DFT results

| compound | case | theory | remark | nuclear quadrupole coupling constant C_Q of ¹⁷O [MHz] | electric field gradient asymmetry parameter |
|---|---|---|---|---|---|
| amorphous form of InGaZnO4 | O atom (bonded to 2 Ga and 1 Zn; 2.60 Å from the defect) at an O vacancy (charge +2; the missing O was bonded to 3 In and 1 Ga; nearest metals In at 2.1 Å, Ga at 2.3 Å, In at 2.5 Å, In at 3.0 Å and Ga at 3.3 Å) | r²SCAN | such values missed their lab check; a learned potential made the glass; includes a lasting rearrangement of the glass; the sign means little, as η is near 1 | 4.36 | 0.91 |